| Compound | Case | Theory | Remark | Magnitude of the electrostatic potential step across a lone H-MoSeTe layer on this lattice [V] | Change in the electrostatic potential step (vacuum above minus below) [mV] | Switchable 2D polarization (half the magnitude of the change in the vertical dipole per area) [pC/m] | Interlayer binding energy (in AbA BaB stacking) [meV/Å²] | Sliding barrier (out of AbA BaB stacking) [meV per unit cell] | Sliding barrier per area (out of AbA BaB stacking) [meV/Å²] |
|---|---|---|---|---|---|---|---|---|---|
| bilayer of H-MoSeTe (Se-Mo-Te from the bottom) sliding from AbA BaB to AbA CbC stacking | sites lettered from the bottom, anions in capitals | r2SCAN+rVV10 | not checked against measurements | 0.788 | -46.2 | 0.205 | 22.33 | 30.38 | 3.002 |